## SnPtS2Se2 (Pm)
PBE+D3(BJ) results
Voigt–Reuss–Hill shear modulus: 28.48 GPa
Hill-averaged Young's modulus: 70.73 GPa
ν$_{VRH}$: 0.242

## CoPt$_{2}$Ni (No. 47)
MACE-MPA-0 (machine-learned potential) results
Voigt–Reuss–Hill shear modulus: 97.00 GPa
Hill-averaged Young's modulus: 255.2 GPa
ν$_{VRH}$: 0.315
longitudinal sound speed in the polycrystalline material: 4.801 km/s
transverse sound velocity v$_{t}$ of the polycrystalline aggregate: 2.494 km/s
Debye temperature from elastic constants: 348.8 K

## ordered Sc$_{0.5}$In$_{0.5}$N (No. 141)
MACE-MPA-0 (machine-learned potential) results
Voigt–Reuss–Hill shear modulus: 106.0 GPa
Hill-averaged Young's modulus: 266.5 GPa
elastic stiffness c11: 302.5 GPa
elastic stiffness c12: 113.5 GPa
elastic stiffness c13: 131.5 GPa
elastic stiffness c33: 288.6 GPa

## In$_{2}$Al$_{5}$AsSbP$_{5}$ (No. 8)
PET-MAD-S 1.6 (machine-learned potential) results
Voigt–Reuss–Hill shear modulus: 37.35 GPa
Hill-averaged Young's modulus: 94.70 GPa
maximum zone-centre phonon frequency ω$_{max}$ of the modelled cell: 434.1 cm^-1
excess enthalpy over a mechanical mixture of P1 In$_{2}$Al$_{5}$AsSb$_{6}$ and P1 In$_{2}$Al$_{5}$AsP$_{6}$: 24.90 meV/atom
ν$_{VRH}$: 0.268
empirically estimated Vickers hardness: 5.640 GPa

## Fe$_{3}$PtNi$_{2}$ (No. 12)
EAM (force field) results
Voigt–Reuss–Hill shear modulus: 46.45 GPa
Hill-averaged Young's modulus: 127.2 GPa
ν$_{VRH}$: 0.369
longitudinal sound speed in the polycrystalline material: 4.408 km/s
transverse sound velocity v$_{t}$ of the polycrystalline aggregate: 2.009 km/s
Debye temperature from elastic constants: 298.3 K

## ordered W$_{0.5}$Mo$_{0.5}$S$_{0.5}$Se$_{1.5}$ (No. 31)
PET-OMat-S+D3(BJ) (machine-learned potential) results
Voigt–Reuss–Hill shear modulus: 36.14 GPa
Hill-averaged Young's modulus: 89.25 GPa
ν$_{VRH}$: 0.235

## NaGaSiGeO6 (C2)
MACE-MPA-0 (machine-learned potential) results
Voigt–Reuss–Hill shear modulus: 53.65 GPa
Hill-averaged Young's modulus: 136.8 GPa
maximum zone-centre phonon frequency ω$_{max}$ of the modelled cell: 954.6 cm^-1
excess enthalpy over a mechanical mixture of C2/c NaGaSi$_{2}$O$_{6}$ and C2/c NaGaGe$_{2}$O$_{6}$: 2.888 meV/atom
ν$_{VRH}$: 0.275
longitudinal sound speed in the polycrystalline material: 6.424 km/s

## ordered AlAs$_{0.75}$P$_{0.25}$ (No. 215)
PET-OMat-S (machine-learned potential) results
Voigt–Reuss–Hill shear modulus: 41.01 GPa
Hill-averaged Young's modulus: 103.1 GPa
maximum zone-centre phonon frequency ω$_{max}$ of the modelled cell: 385.4 cm^-1
excess enthalpy over a mechanical mixture of F$\bar{4}$3m AlP and F$\bar{4}$3m AlAs: 4.990 meV/atom
ν$_{VRH}$: 0.257
empirically estimated Vickers hardness: 6.193 GPa

## Mg$_{5}$CdSSe$_{2}$Te$_{3}$ (No. 8)
PET-OMAD-S (machine-learned potential) results
Voigt–Reuss–Hill shear modulus: 12.17 GPa
Hill-averaged Young's modulus: 33.21 GPa
maximum zone-centre phonon frequency ω$_{max}$ of the modelled cell: 317.9 cm^-1
excess enthalpy over a mechanical mixture of Cm Cd$_{6}$SSe$_{2}$Te$_{3}$ and Cm Mg$_{6}$SSe$_{2}$Te$_{3}$: 21.28 meV/atom

## ordered Hf$_{0.5}$Zr$_{0.5}$GeO$_{4}$ (No. 119)
MACE-MPA-0 (machine-learned potential) results
Voigt–Reuss–Hill shear modulus: 76.74 GPa
Hill-averaged Young's modulus: 203.4 GPa
elastic stiffness c11: 329.7 GPa
elastic stiffness c12: 75.80 GPa
elastic stiffness c13: 137.7 GPa
elastic stiffness c33: 415.1 GPa

## ordered Mg$_{0.75}$Zn$_{0.25}$SiN$_{2}$ (No. 1)
MACE-MPA-0 (machine-learned potential) results
Voigt–Reuss–Hill shear modulus: 104.1 GPa
Hill-averaged Young's modulus: 259.3 GPa
maximum zone-centre phonon frequency ω$_{max}$ of the modelled cell: 911.4 cm^-1
excess enthalpy over a mechanical mixture of Pna21 ZnSiN$_{2}$ and Pna21 MgSiN$_{2}$: -3.323 meV/atom
ν$_{VRH}$: 0.246
longitudinal sound speed in the polycrystalline material: 9.415 km/s

## ordered Hf$_{0.6}$Zr$_{0.4}$S$_{1.8}$Se$_{0.2}$ (No. 8)
PET-OMat-S+D3(BJ) (machine-learned potential) results
Voigt–Reuss–Hill shear modulus: 28.09 GPa
Hill-averaged Young's modulus: 68.58 GPa
ν$_{VRH}$: 0.221

## ScAl4InN6 (C2/m)
PET-MAD-S 1.6 (machine-learned potential) results
Voigt–Reuss–Hill shear modulus: 164.3 GPa
Hill-averaged Young's modulus: 400.1 GPa
maximum zone-centre phonon frequency ω$_{max}$ of the modelled cell: 746.4 cm^-1
excess enthalpy over a mechanical mixture of C2/m Sc$_{5}$InN$_{6}$ and C2/m Al$_{5}$InN$_{6}$: 26.58 meV/atom
ν$_{VRH}$: 0.218
longitudinal sound speed in the polycrystalline material: 9.443 km/s

## InAlO$_{3}$ (No. 12)
DFT-PBEsol results
Voigt–Reuss–Hill shear modulus: 66.25 GPa
Hill-averaged Young's modulus: 174.2 GPa
ν$_{VRH}$: 0.314
longitudinal sound speed in the polycrystalline material: 6.764 km/s
transverse sound velocity v$_{t}$ of the polycrystalline aggregate: 3.519 km/s

## Cs$_{2}$PdPt$_{2}$S$_{4}$ (No. 12)
DFT-PBEsol results
Voigt–Reuss–Hill shear modulus: 9.94 GPa
Hill-averaged Young's modulus: 26.19 GPa
maximum zone-centre phonon frequency ω$_{max}$ of the modelled cell: 381.3 cm^-1
excess enthalpy over a mechanical mixture of Fmmm Cs$_{2}$Pt$_{3}$S$_{4}$ and Fmmm Cs$_{2}$Pd$_{3}$S$_{4}$: -3.787 meV/atom
ν$_{VRH}$: 0.317
longitudinal sound speed in the polycrystalline material: 2.435 km/s

## YInGa$_{2}$Al$_{2}$N$_{6}$ (No. 8)
SevenNet-0 (machine-learned potential) results
Voigt–Reuss–Hill shear modulus: 60.89 GPa
Hill-averaged Young's modulus: 160.6 GPa
maximum zone-centre phonon frequency ω$_{max}$ of the modelled cell: 698.4 cm^-1
excess enthalpy over a mechanical mixture of Cm InGaAlN$_{3}$ and Cm YGaAlN$_{3}$: 8.560 meV/atom
ν$_{VRH}$: 0.319
longitudinal sound speed in the polycrystalline material: 6.726 km/s